First-principles data

Formula	Symmetry	Functional	Specific surface energy [J m⁻²]
(100)-oriented orthorhombic PdZrGe surface	#62	r2SCAN+rVV10	2.47